Computed values

[PBEsol (partly with r2SCAN force constants) + T-matrix and Boltzmann transport] 4H-SiC (P63mc), La on C's site, 4H polytype, hexagonal (h) C site, charge +3, La relaxed off the site, no free-carrier scattering, 1e20 defects/cm³, averaged over directions (remark: the same calculation in r2SCAN missed its lab check on dopants that give free carriers; from a small supercell, whose images affect the defect strongly): phonon thermal conductivity at 300 K with the defect's mass mismatch but unchanged force constants = 140 W m⁻¹ K⁻¹
[ωB97M-V/C-PCM//B3LYP-D4] the aqueous cleavage of the In-As bond of In(OH)2(H2O)-AsH2 (a cluster model of InAs) by water, 2 further explicit waters, in pure water, hydrolysis (remark: this method missed its lab check; includes the metal's uptake of water; the metal may hold too few waters): G_rel of the reactant complex (RC) at 25 °C, with the infinitely separated reactants set to zero = -16.8 kJ mol⁻¹, TS1 free energy relative to the separate reactants at 25 °C (3 H transfers) = 106.4 kJ mol⁻¹, free energy ΔG of the uncleaved intermediate (no group other than water added to the metal) measured from the separate reactants at 25 °C = 49.5 kJ mol⁻¹, Gibbs energy of the In–As cleavage transition state (TS2) at 25 °C measured from the reactants at infinite separation = 46.5 kJ mol⁻¹, Gibbs free energy of the product complex relative to the separated reactants at 25 °C = 50.2 kJ mol⁻¹
[r2SCAN on HSE06 geometries] theta-Al2O3 (C2/m), F on O's site next to Hf on Al's site, charge -1, spin 1/2, on the O site with 3 Al at a mean 1.83 Å and the Al site with 6 O at a mean 1.93 Å, about C1 symmetry, nucleus: Al with 3 O at 1.80 to 1.89 Å, 2.8 Å from the atom with the most spin (remark: the isotropic part lacks core polarization): ²⁷Al Fermi contact coupling A_iso = -1.61 MHz, ²⁷Al anisotropic hyperfine constant b (A∥ = a + 2b) = 12.6 MHz
[r2SCAN ΔSCF on r2SCAN+rVV10 geometries] amorphous SiO2 with 2.1 OSiMe3 and 2.1 OH per nm², Cl atom (bonded to Hf; Cl-Hf 2.40 Å; one of 2 alike) of intact adsorbed HfCl4, coverage 0.69 per nm² (remark: not checked against measurements; one small patch, and a learned potential made the glass; the surface is metastable, as it has a lower form): Cl 2p3/2 binding energy shift relative to Cl bonded to Hf in gas-phase HfCl4 = -2.99 eV, initial-state component of the Cl 2p3/2 binding energy shift with respect to Cl bound to Hf in gaseous HfCl4 = -2.14 eV, final-state relaxation contribution to the Cl 2p3/2 chemical shift from chlorine bonded to hafnium in the free HfCl4 molecule = -0.85 eV
[rev-vdW-DF2] Al(CH3)2Cl* dissociation to Al(CH3)Cl* and CH3* on Al–Rh-terminated RhAl(110) with an adlayer of 15.8 Al atoms nm⁻², 1.01 nm² cell (remark: the surface itself rearranges): aluminum-carbon distance in the activated complex (bond being broken) = 2.61 angstrom, TS imaginary mode frequency with a frozen slab (absolute value) = 67 cm^-1, zero-point energy correction to the forward activation energy = -0.01 eV
[r²SCAN] cation-deficient wurtzite AlN with 2.08% of cation sites vacant to compensate Si on 6.25% of cation sites, (0001) film at +1% biaxial strain, one quasi-random Al44Si3N48 cell, uniform polarization reversal through the layered hexagonal structure (remark: the same calculation in r2SCAN+rVV10 missed its lab check; real films switch at far lower fields): intrinsic switching field from the maximum slope of the energy path, forward = 33.5 MV/cm, Ec,int from the path's maximum slope, backward direction = 33.6 MV/cm
[HSE] hafnium zirconate (HfZrO4) (No. 7), substitutional Al on the Hf site next to substitutional C on the O site (Al(Hf)–C(O)), polar orthorhombic phase, Hf and Zr in alternate (001) planes, charge 0, spin 1/2, on the O site with 2 Hf and 1 Zr at a mean 2.11 Å, about C1 symmetry, nucleus: O with 1 Hf at 2.03 Å and 2 Zr at 2.04 to 2.13 Å, 3.06 Å from the atom with the most spin: p-orbital spin population in the atom's PAW sphere = 0.008 electrons
[binary-encounter-Bethe (BEB) theory on G0W0 levels//ωB97X-D3(BJ)] gaseous CClBr3, name: tribromochloromethane (remark: not checked against measurements): Maxwellian electron-impact ionization rate coefficient at Te = 2 eV = 4.9e-16 m³/s, Maxwellian electron-impact ionization rate coefficient at Te = 3 eV = 4.2e-15 m³/s, Maxwellian electron-impact ionization rate coefficient at Te = 5 eV = 2.7e-14 m³/s, Maxwellian electron-impact ionization rate coefficient at Te = 10 eV = 1.4e-13 m³/s
[LDA on r2SCAN+rVV10 geometries] M-phase (P21/c) HfO2 (001) film with 6 layers of metal ions and vacuum on both sides, 2×1 cell, bare, doped with 1 Y for Hf and 1 interstitial H per 53 Å² cell, dopants in the outermost cation layer (remark: not checked against measurements): ΔE_sol for host + bixbyite Y2O3 + H2O → doped host + monoclinic HfO2 = -1.983 eV per Y, change in E_vac(dopant side) − E_vac(far side) due to doping = -0.64 eV
[r2SCAN with a full core hole] amorphous Ga-Zn oxide (Ga:Zn = 2:1), O atom (neighbours Ga at 1.85 Å (which has 4 O), Ga at 1.92 Å (4 O), Ga at 1.96 Å (5 O); 2.21 Å from the defect) at an O vacancy (charge +2; the missing O was bonded to 3 Ga; nearest metals Ga at 2.0 Å, Ga at 2.2 Å, Ga at 2.4 Å, Zn at 3.1 Å and Ga at 3.1 Å) (remark: such values missed their lab check; a learned potential made the glass): O K-edge absorption onset shift relative to the same atom without the defect = 0.46 eV, shift in the center of gravity of the O K-edge absorption relative to the same atom without the defect = -0.14 eV
[optB86b-vdW on r2SCAN geometries] RuTi (Pm-3m), Ca on Ti's site, rich limits set by the pure elements or spontaneous vacancies, ignoring other compounds (remark: not checked against measurements; may not be converged with the cell's size): Ca impurity formation energy in the Ru-rich limit, referenced to bulk Ca = 1.04 eV, Ca impurity formation energy in the Ti-rich limit, referenced to bulk Ca = 2.57 eV
[r²SCAN] amorphous GaZnO_x (Ga/Zn = 1/5), O atom (bonded to 4 Zn; 3.83 Å from the defect) at an O vacancy holding two H (charge +2; as one H on metal and a hydroxyl; the missing O was bonded to 1 Ga and 3 Zn; nearest metals Ga at 1.8 Å, Zn at 1.9 Å, Zn at 2.5 Å, Ga at 3.2 Å and Zn at 3.2 Å) (remark: not checked against measurements; a learned potential made the glass; without the cell's charged background, about 0.2 eV higher per unit of positive charge; with the core hole its sign may differ): initial-state O 1s core-level binding energy shift relative to the O average in the defect-free film = 0.32 eV, initial-state O 1s core-level binding energy shift relative to the same atom in the defect-free structure = 0.07 eV
[r²SCAN] near-interface O vacancy holding 2 H atoms at Al2O3 on (0001)-oriented 4H-SiC, 0.8 Å into the amorphous Al2O3 from interface 1, the Si face, (0001), of 4H-SiC against Al2O3 (remark: one site in one model; one charge is only metastable; the passivant doesn't stay bonded at the defect; the same calculation in HSE06 missed its lab check): thermodynamic charge-state transition energy (+4/+2) measured from the valence band top of 4H-SiC = -0.54 eV, thermodynamic charge-state transition energy (+3/+2) measured from the valence band top of 4H-SiC = -1.35 eV
[ωB97M-V/SMD//B3LYP-D4] the aqueous cleavage of the Si-O bond of SiF3-OSiH3 (a cluster model of SiO2) by H2F3⁻, 3 further explicit waters, etchant at 1 mol/L, associative path (remark: this method missed its lab check): contribution of the gas-phase electronic energy to Δ‡G at T = 25 °C = 17.0 kJ mol⁻¹, implicit solvation contribution to the free energy barrier at 25 °C = 15.2 kJ mol⁻¹, ZPE correction to the activation free energy at 25 °C = -2.9 kJ mol⁻¹, ΔH‡_thermal (25 °C, excl. ZPE) = 1.3 kJ mol⁻¹, entropy correction (-TΔS) to the Gibbs activation energy at 25 °C = -5.4 kJ mol⁻¹
[rev-vdW-DF2] SiH3N(CH3)2* dissociation to SiH2N(CH3)2* + H* over F-precovered (13.2 nm⁻²), Si-terminated C54-TiSi2(111), 1.36 nm² cell (remark: this method missed its lab check on clean surfaces' barriers; the layer has a lower arrangement that the search missed; the barrier may be too high, as the path starts above the reactants' lowest state; the surface itself rearranges; counts from the reactant's rearranged layer; the top may be too high, as its layer is in a higher form than the reactant's; the search may have missed a lower arrangement of the layer; may include a further rebuilding of the surface; the layer is metastable; the clean surface's value is doubtful): transition-state energy relative to that on the clean surface, both referenced to the gas phase = 0.64 eV
[RPBE//rev-vdW-DF2] the reaction Mo(N(CH3)2)4(g) + 2 SiH3CH3(g) → MoSi2(s) + 4 CH3NCH2(g) + 5 H2(g) + 2 CH3(g) (remark: this method missed its lab check, putting depositions too far uphill): ΔEel for the reaction = 5.04 eV, thermodynamic driving force as ΔG of reaction at 200 °C, each gas at 1 bar = -1.10 eV, thermodynamic driving force as ΔG of reaction at 300 °C, each gas at 1 bar = -2.17 eV, thermodynamic driving force as ΔG of reaction at 400 °C, each gas at 1 bar = -3.25 eV
[PBE0-D3(BJ) on r2SCAN+rVV10 geometries] glassy ZnSnO3, reaction Sn-O + H2O → Sn-OH + H-O of one molecule with one Sn-O bond, lowest found in a search over such bonds (remark: barely checked against measurements; a learned potential made the glass; probably about 0.2 eV too low, to judge by coupled cluster on molecules; the search is unsure in glasses with a metal; the molecule may have easier ways to react; the attacked bond doesn't fully break): saddle-point energy (isolated molecule + pristine glass taken as zero) = 0.31 eV
[HSE] wurtzite aluminium nitride, substitutional Sc on the Al site next to a H interstitial defect (Sc(Al)–H(i)), charge 0, spin 1/2, about Cs symmetry, nucleus: Al with 4 N at 1.87 to 1.89 Å, 3.98 Å from the atom with the most spin (remark: this charge is never the stable one; the isotropic part lacks core polarization): aluminum-27 A-tensor principal value closest to zero = 22.2 MHz, principal ²⁷Al hyperfine coupling of second-largest magnitude = 22.3 MHz, aluminum-27 A-tensor principal value with the largest magnitude = 30.0 MHz
[r²SCAN] zincblende gallium monoarsenide, substitutional C on the As site next to a Li interstitial defect (C(As)–Li(i)), charge 0: q_Bader(Ga) averaged over 3 atoms 5.5 Å from the defect center = 0.68 e
[LAK on r2SCAN geometries] GaSb (F-43m) with Si on 1.56% of the Sb sites (2.7×10²⁰ cm⁻³), periodic array of neutral dopants, at the undoped r2SCAN+rVV10 lattice, no spin-orbit coupling (remark: not checked against measurements): hole–dopant coupling strength (RMS matrix element × cell volume, Δk = 0.45 Å⁻¹, 0.22 eV from the VBM) = 24 eV Å³
[HSE06 ΔSCF on r2SCAN+rVV10 geometries] (111)-oriented bixbyite Y2O3 with a bare surface, surface Y atom (bonded to 5 O, and to O of the adsorbate; 0.8 Å below the adsorbate-free surface's top heavy atom; one of 2 alike) beside reacted MeOH (split into CH3O (on Y) and H (on O)), coverage 0.52 per nm² (remark: its lab check passed, but had no case like this; other products may be lower; less sure for a transition metal in a compound): Y 3d5/2 binding energy shift relative to the substrate peak = 0.31 eV
[LAK with a full core hole on r2SCAN geometries] amorphous oxide with a metal composition of In:Ga:Zn = 1:2:1, hydroxyl's O at interstitial H (charge +1) (remark: such values missed their lab check; a learned potential made the glass; some sites include a lasting rearrangement of the glass): ΔE_onset at the O K absorption edge (same atom, with defect minus without), mean over 32 sites = 1.81 eV, O K-edge absorption onset shift relative to the same atom without the defect, minimum over 32 sites = 0.89 eV, maximum signed shift among 32 sites of the O K-edge NEXAFS onset from that of the same atom in the defect-free cell = 2.54 eV, 1σ scatter of the energy shift of the O K-edge XAS onset over 32 sites = 0.43 eV, O K-edge XAS onset shift versus the same atom in the defect-free cell, averaged over 8 sites with 2 Ga neighbours = 1.61 eV, site-averaged O K-edge onset shift ΔE_onset for O bonded to 1 Ga and 1 Zn (5 sites, relative to the same atom in the defect-free cell) = 1.89 eV
[r2SCAN+rVV10] clean (0001) surface of β-Si3N4, N atom (in C6H18N3Si; bonded to 2 C and Si, and to Si of the surface; N-C 1.49 to 1.50 Å, N-Si 2.02 Å, N-surface Si 1.81 Å) of reacted SiH(NMe2)3 (split into C6H18N3Si (on N and Si) and H (on N)), coverage 0.67 per nm² (remark: the surface is metastable, as it has a lower form; other products may be lower): vertical distance above the highest heavy atom of the adsorbate-free surface = 1.3 angstrom
[ωB97X-D3(BJ)] gaseous NbCl3F2: μ = 0.01 D